First-principles data

strontium orthostannate in P4₂/ncm, tetragonal | SOGGA11 | formation energy -2.00 eV per atom
Ag3 As1 Se4 in Pmn2₁, orthorhombic, (100)-oriented surface, 11.9 Å film | HSE06 hybrid DFT | ionization energy 5.30 eV
Ir4 Ni1 Pt3 Rh6 in P1, triclinic | DFT-LDA | density of states within about 0.4 eV of the Fermi level 1.375 states/eV per atom
C1 In2 Ti4 in I4₁/amd, tetragonal, (001)-oriented surface, 6.4 Å film | r²SCAN+rVV10 | calculated band gap 0.00 eV
As1 Ba1 P2 in P1̄, triclinic | HSE06 hybrid DFT | elastic Debye temperature 261.8 K
Al1 As4 Ga2 In2 Sb1 in Cm, monoclinic | r2SCAN meta-GGA | formation energy -0.40 eV per atom
Au2 Cu1 in Pnma, orthorhombic, (010)-oriented surface, 8.0 Å film | r2SCAN meta-GGA (remark: doubtful: the k-mesh, or the interpolation on it, may be too coarse) | work function 4.84 eV
Cu1 Ni1 Ti4 in P4/mmm, tetragonal | r2SCAN meta-GGA | lattice constant a 2.962 Å | lattice constant c 10.15 Å